{"compound": "blue gold (In₂Au)", "system": "[111] axis strained uniaxially by -0.8%", "method": "PBEsol+SOC", "calculated band gap [eV]": 0.00, "experiment": "unstrained In2Au (Fm-3m): band gap 0 eV (a metal, no gap)"}
{"compound": "CdHg₂SeTe₂", "space_group": "Cm", "method": "PBEsol", "remark": "without LO-TO splitting", "highest optical phonon frequency at Γ [1/cm]": 176}